First-principles data

With HSE, we obtain for Ag2 Al1 (Fm-3m, No. 225) a D(E) averaged from about 0.2 eV below to about 0.2 eV above EF of 0.345 states/eV per atom and an average Fermi velocity of 13.33 10⁵ m/s.
Calculations on Ga2 In1 Si1 (Pmmm, No. 47) with TM (remark: doubtful: the k-mesh, or the interpolation on it, may be too coarse) yield a D(E) averaged from about 0.2 eV below to about 0.2 eV above EF of 0.427 states/eV per atom and an average Fermi velocity of 9.460 10⁵ m/s.
Calculations on Cu1 Mg1 O2 (Cmme, No. 67) (under uniaxial strain of +1.5% in the [010] direction) with r2SCAN+D3(BJ) yield a D(E) averaged from about 0.2 eV below to about 0.2 eV above EF of 0.256 states/eV per atom, an elastic strain energy of 1.446 meV per atom and an axial stress under uniaxial loading (tensile positive) of 3.257 GPa.
Calculations on Ru2 Ta1 W3 (Cmmm, No. 65) with HISS yield a D(E) averaged from about 0.2 eV below to about 0.2 eV above EF of 0.629 states/eV per atom.